Computed values

Crystal; Method; Remark; Result
amorphous Hf84La16 oxide; r²SCAN with HSE06's shift; a learned potential made the glass; "calculated Tauc gap 5.47 eV; refractive index at 633 nm 2.082"
a-SiSrAlOx (Si:Sr:Al = 46:31:23); HSE06; a learned potential made the glass; calculated gap with tail states 5.20 eV
a-Ge–Te–Se (20 at.% Ge, 65.6 at.% Te and 14.4 at.% Se); a learned potential; -; "density 5.171 g/cm³; number density 28.41 atoms/nm³; mean coordination 2.541"
amorphous Sb33Te35Se32; r²SCAN+rVV10; a learned potential made the glass; "density 5.580 g/cm³; Young's modulus 20.6 GPa; mean coordination 2.64; mean bond length 2.774 Å; formation energy -0.0796 eV/atom"
a-Ga–Si–Te–Se (20 at.% Ga, 34 at.% Si, 30 at.% Te and 16 at.% Se); r²SCAN+rVV10; a learned potential made the glass; "density 4.339 g/cm³; Young's modulus 38.5 GPa; mean coordination 3.26; mean bond length 2.488 Å; formation energy -0.151 eV/atom"
a-Hf-Mg-Zr-O-N (cation ratio Hf:Mg:Zr = 62:23:15, N/(N+O) = 0.31); r2SCAN; a learned potential made the glass; static dielectric constant 21.4
amorphous Ti40Al33Hf27 oxide; r²SCAN with HSE06's shift; a learned potential made the glass; "calculated Tauc gap 4.32 eV; refractive index at 633 nm 2.083"
a-Al-La-Zr-O-N (cation ratio Al:La:Zr = 74:19:7, N/(N+O) = 0.38); r2SCAN; a learned potential made the glass; static dielectric constant 14.8
a-AlSiCaOx (Al:Si:Ca = 57:36:7); r2SCAN; a learned potential made the glass; static dielectric constant 6.35
a-SiBAlOx (Si:B:Al = 57:24:19); r²SCAN+rVV10; a learned potential made the glass; "density 2.239 g/cm³; Young's modulus 65.4 GPa; mean coordination of the cations 3.79; mean bond length 1.596 Å; formation energy -2.88 eV/atom"
a-NbAlTiOx (Nb:Al:Ti = 47:40:13); r²SCAN+rVV10; a learned potential made the glass; "density 4.054 g/cm³; Young's modulus 102 GPa; mean coordination of the cations 5.20; mean bond length 1.903 Å; formation energy -3.03 eV/atom"
a-Si-Ca-O-N (cation ratio Si:Ca = 66:34, N/(N+O) = 0.07); r2SCAN; a learned potential made the glass; static dielectric constant 7.52
a-Hf-Si-Zr-O-N (cation ratio Hf:Si:Zr = 61:24:15, N/(N+O) = 0.23); r²SCAN with HSE06's shift; a learned potential made the glass; "calculated Tauc gap 3.95 eV; refractive index at 633 nm 2.133"
amorphous Sn50Ga41Hf9 oxide; r²SCAN with HSE06's shift; a learned potential made the glass; refractive index at 633 nm 2.027
amorphous As29Se71; r²SCAN+rVV10; a learned potential made the glass; "density 4.345 g/cm³; Young's modulus 14.1 GPa; mean coordination 2.29; mean bond length 2.410 Å; formation energy 0.00249 eV/atom"
a-SiLaZnOx (Si:La:Zn = 67:27:6); r2SCAN; a learned potential made the glass; static dielectric constant 9.03